Simulation summary

| crystal | case | method | remark | result |
|---|---|---|---|---|
| wurtzite lithium iodide | +3% [11-20]/[0001] shear strain | PET-OMat-S (machine-learned potential) | - | energy difference ΔE with respect to the unstrained lattice 0.450 meV per atom; σ_shear 0.147 GPa |
| 2H-silver | ε_biax = +0.5% in the (0001) plane | DFT (PBE) | doubtful | energy difference ΔE with respect to the unstrained lattice 0.445 meV per atom |